B4MgTi (space group Pmmm, #47) was studied in SevenNet-0 (machine-learned potential), where its softest optical mode frequency at q = 0 (negative if unstable) equals 214.4 cm⁻¹.

Al2GaSb3 (space group P3m1, #156) was studied in DFT-r2SCAN, where its softest optical mode frequency at q = 0 (negative if unstable) equals 46.29 cm⁻¹.

Within SevenNet-l3i5 (machine-learned potential), GeSi3O8 (space group C2) is found to have a softest optical mode frequency at q = 0 (negative if unstable) of 45.99 cm⁻¹.

Within MACE-MPA-0 (machine-learned potential), InSc3AlN5 (space group R3m) is found to have a softest optical mode frequency at q = 0 (negative if unstable) of 92.13 cm⁻¹.

Cu2PbGeSe4 (space group I-4) was studied in PET-OMAD-S (machine-learned potential), where its softest optical mode frequency at q = 0 (negative if unstable) equals 21.46 cm⁻¹.

Within MACE-MPA-0 (machine-learned potential), BaAl2RuO6 (space group P21/m) is found to have a softest optical mode frequency at q = 0 (negative if unstable) of -29.42 cm⁻¹.

B2Co3Zr (space group P6/mmm, #191) (+1% [11-20] uniaxial strain) was studied in DFT-PBEsol, where its softest optical mode frequency at q = 0 (negative if unstable) equals 152.1 cm⁻¹.

Within DFT-PBE, ScSn3Si4 (space group Pm-3m) is found to have a softest optical mode frequency at q = 0 (negative if unstable) of -70.60 cm⁻¹.

Na3P (space group Fm-3m) (on the lattice of Na3As) was studied in PW91, where its softest optical mode frequency at q = 0 (negative if unstable) equals 57.50 cm⁻¹.

Within DFT-PBEsol, GaAlP2 (space group P-4m2) (on the lattice of GaAlAs2) is found to have a softest optical mode frequency at q = 0 (negative if unstable) of 130.4 cm⁻¹ and an orientationally averaged electronic relative permittivity εr,∞ of 10.24.

Within SevenNet-0 (machine-learned potential), KLaHf2O6 (space group Pmm2) is found to have a softest optical mode frequency at q = 0 (negative if unstable) of 28.89 cm⁻¹.

D019 AlTi3 (+2.4% [0001]/[1-100] shear strain) was studied in PET-MAD-S 1.6 (machine-learned potential), where its softest optical mode frequency at q = 0 (negative if unstable) equals 137.4 cm⁻¹.

ordered PbS0.5Se0.5 (space group R-3m, #166) (+4.5% [1-100]/[0001] shear strain) was studied in RPBE, where its softest optical mode frequency at q = 0 (negative if unstable) equals 16.79 cm⁻¹.

ordered ZnS0.5Se0.5 (space group P3m1, #156) was studied in PET-OMat-S (machine-learned potential), where its softest optical mode frequency at q = 0 (negative if unstable) equals 61.53 cm⁻¹.

Within DFT (LDA), CaO6SnSrTi (space group Pmm2, #25) is found to have a softest optical mode frequency at q = 0 (negative if unstable) of -91.87 cm⁻¹.

GeSb2Se4 (space group I-4m2) was studied in PET-MAD-S 1.6 (machine-learned potential), where its softest optical mode frequency at q = 0 (negative if unstable) equals -141.4 cm⁻¹.

GaO4PbY (space group I4mm, #107) was studied in DFT-PBE, where its softest optical mode frequency at q = 0 (negative if unstable) equals -68.82 cm⁻¹ and its orientationally averaged electronic relative permittivity εr,∞ equals 5.871.

MoSSe (space group P-6m2) (at 1 GPa) was studied in PBE+D3(BJ), where its softest optical mode frequency at q = 0 (negative if unstable) equals 37.68 cm⁻¹.

AlGa2N3 (space group Imm2, #44) (uniaxial strain ∥ [010]: +2%, transverse dimensions constant) was studied in DFT-r2SCAN, where its softest optical mode frequency at q = 0 (negative if unstable) equals 181.3 cm⁻¹, its orientationally averaged electronic relative permittivity εr,∞ equals 5.077 and its directionally averaged long-wavelength refractive index equals 2.253.

Within DFT (LDA), a sheet of HfSe2 (+2.4% uniaxial strain in its plane, at right angles to a shortest lattice vector, other dimensions held) is found to have a softest optical mode frequency at q = 0 (negative if unstable) of 95.06 cm⁻¹.

CuMgO8W2 (space group P2, #3) was studied in CHGNet 0.3.0 (machine-learned potential), where its softest optical mode frequency at q = 0 (negative if unstable) equals 68.32 cm⁻¹.

Na3OI (space group Pm-3m) (+2.4% biaxial strain in the (001) plane) was studied in DFT-PBE, where its softest optical mode frequency at q = 0 (negative if unstable) equals 86.61 cm⁻¹, its orientationally averaged electronic relative permittivity εr,∞ equals 3.669 and its directionally averaged long-wavelength refractive index equals 1.915.

Within DFT-PBEsol, CaF2 (space group Fm-3m, #225) is found to have a softest optical mode frequency at q = 0 (negative if unstable) of 249.9 cm⁻¹, an orientationally averaged electronic relative permittivity εr,∞ of 2.317, a directionally averaged long-wavelength refractive index of 1.522 and a double refraction (ne − no) of 0.000. Experimentally, it has an electronic permittivity of 2.05 and a refractive index of 1.433 (fluorite, at 589 nm). Experimentally, CaF2 (Fm-3m) has a size of the birefringence of 0.0025 (evaporated film, from columnar microstructure, optic axis normal to film).

Within PET-OMAD-S (machine-learned potential), InGaAlN3 (space group Cm) is found to have a softest optical mode frequency at q = 0 (negative if unstable) of 85.82 cm⁻¹.